Calculated properties

Within r2SCAN+rVV10, the reaction OMe* → H2C=O* + H* (ligand's decomposition on a metal; following MeOH → OMe* + H) on Rh(111) clean surface (lateral cell area of 0.99 nm²) (remark: r2SCAN+rVV10's magnetism here may be an artefact) is found to have a d(C–H) at the TS (bond cleaved) of 1.49 angstrom and a lower bound on the magnitude of the imaginary frequency at the transition state of 787 cm-1.